{"formula": "hexagonal NaCuGa2O4 (sodium copper gallium oxide)", "sg": "P-6m2", "xc": "HSE06", "ΔHf [eV/atom]": -1.50}
{"formula": "triclinic MgTl2SeSTe2", "sg": "P1", "xc": "r²SCAN", "ΔHf [eV/atom]": -0.48}
{"formula": "rhombohedral In2S3 (indium sulfide)", "sg": "R-3c", "xc": "MACE-MPA-0 (machine-learned potential)", "lowest zone-center optical phonon frequency (negative if imaginary) [1/cm]": 57.40}
{"formula": "fluorite-type SrCl2", "sg": "Fm-3m", "xc": "r²SCAN", "a-axis length [angstrom]": 6.997, "ρ_calc [g/cc]": 3.073, "mean nearest-neighbour distance [angstrom]": 3.030, "mean Sr–neighbor distance (8 nearest neighbors) [angstrom]": 3.030, "observed": "a = 6.977 Å (fluorite type), density 3.052 g/cm³ (cubic, 298 K)"}